DFT results

PBEsol run on monoclinic Cd4Hg3ZnTe8 in C2 finished: energy of mixing from ZnCdTe2 and HgCdTe2 in the I-42d structure = 3.657 meV/atom